r²SCAN gives InMnSrP (P4/nmm) an energy of formation of -0.7 eV/atom.
PET-OMat-S (machine-learned potential) predicts that layered lithium titanium disulfide (P-3m1) has an energy of formation of -1.4 eV/atom.
MACE-MPA-0 (machine-learned potential) predicts that TlAsP2S6 (P2_1) has an energy of formation of -0.3 eV/atom.
GGA-PBEsol gives SnMg2S2Te (P3m1) an energy of formation of -0.9 eV/atom.
WC gives CdTiVO4 (Cm) (remark: doubtful: it includes the strain energy of another functional's geometry) an energy of formation of -2.3 eV/atom.
SevenNet-l3i5 (machine-learned potential) gives AlCo2Mo (Fm-3m) an energy of formation of -0.3 eV/atom.
HSE06+D3(BJ) gives C16H4F6P2S2 (P-1) an energy of formation of -0.3 eV/atom.
GGA-PBEsol gives RhIrZrMg (P-42m) an energy of formation of -0.7 eV/atom.
PET-OMat-S (machine-learned potential) gives Ga4Fe3Mn (R3) an energy of formation of -0.1 eV/atom.
GGA-PBEsol gives SrPr2Sc2O7 (I4/mmm) an energy of formation of -3.4 eV/atom.
SCAN+rVV10 predicts that TiYF6 (Fm-3m) (remark: doubtful: it includes the strain energy of another functional's geometry) has an energy of formation of -4.0 eV/atom.
r²SCAN predicts that Ni2CoTa (Pmmn) has an energy of formation of -0.2 eV/atom.
GGA-PBEsol predicts that GaYIn (P-62m) has an energy of formation of -0.6 eV/atom.
r²SCAN gives Ag3Sr2BaO6 (C2/m) an energy of formation of -1.6 eV/atom.
r²SCAN+rVV10 predicts that In2PbO4 (R-3m) has an energy of formation of -1.5 eV/atom.
r²SCAN predicts that Sn3AgAu4La2 (P-4m2) has an energy of formation of -0.6 eV/atom.
r²SCAN gives Fe2InSi (P4/mmm) (spins ferromagnetic) (remark: doubtful: it relaxed to a cell whose proportions differ from the given one's by over 8%) an energy of formation of 0.1 eV/atom.
MACE-MPA-0 (machine-learned potential) gives In3CuO (P4/mbm) (remark: doubtful: it relaxed to a cell whose proportions differ from the given one's by over 8%) an energy of formation of -0.3 eV/atom.
r²SCAN+D3(BJ) gives Bi2Au3KRb2 (R-3m) (remark: doubtful: it includes the strain energy of another functional's geometry) an energy of formation of -0.4 eV/atom.
MS-PBEl predicts that SbAl4N2As3 (I-4m2) has an energy of formation of -0.3 eV/atom.
PET-OMAD-S (machine-learned potential) gives HfB12 (Fm-3m) an energy of formation of -0.2 eV/atom.
r²SCAN predicts that Al2GaInSb4 (R3m) has an energy of formation of -0.2 eV/atom.
HSE gives CaCu4As2 (P42/mnm) (remark: doubtful: it includes the strain energy of another functional's geometry) an energy of formation of -0.5 eV/atom.
PET-OMAD-S (machine-learned potential) gives Bi2Ti3ScP2 (P3m1) (26% unlike-species pairs, P3m1 ordering) (remark: doubtful: a label or description may not fit the structure that was computed) an energy of formation of -0.9 eV/atom.
r²SCAN+D3(BJ)-ATM+SOC predicts that Ca2IrRhZn4 (Amm2) (remark: doubtful: it includes the strain energy of another functional's geometry) has an energy of formation of -0.4 eV/atom.
AM05 predicts that BiCdAu6 (Pmm2) (remark: doubtful: it includes the strain energy of another functional's geometry) has an energy of formation of 0.0 eV/atom.
rev-vdW-DF2 predicts that Co5IrMo2 (Amm2) has an energy of formation of -0.1 eV/atom.
mBEEF predicts that CoCaGe (P4/nmm) (remark: doubtful: it relaxed to a cell whose proportions differ from the given one's by over 8%) has an energy of formation of -0.4 eV/atom.
HSE gives Au3Cu3Ga2 (Pmmm) (remark: doubtful: it relaxed to a cell whose proportions differ from the given one's by over 8%) an energy of formation of -0.1 eV/atom.
SCAN+rVV10 gives Sr3Sc2ZrO9 (P-3m1) (remark: doubtful: it includes the strain energy of another functional's geometry) an energy of formation of -3.3 eV/atom.
optB86b-vdW predicts that ZnCa3O (Pm-3m) has an energy of formation of -1.4 eV/atom.
HSE gives K2Ge2H4ICl (Pm) (remark: doubtful: it includes the strain energy of another functional's geometry) an energy of formation of -0.4 eV/atom.